DFT results

[HSE06 fit to orders] MnAsO4 (space group P2_1/c, No. 14), transition: Curie: Curie-Weiss temperature from HSE06 energy mapping = 2 K
[r2SCAN] Fe13Ge2 (space group P-1, No. 2), (1-21) surface plane: specific surface energy = 2.15 J m⁻²
[r²SCAN+rVV10] NdTiBi3 (space group Pbcm): E_f = -0.61 eV atom⁻¹
[r2SCAN] AuInSe2 (space group I-42m): bulk modulus = 23 GPa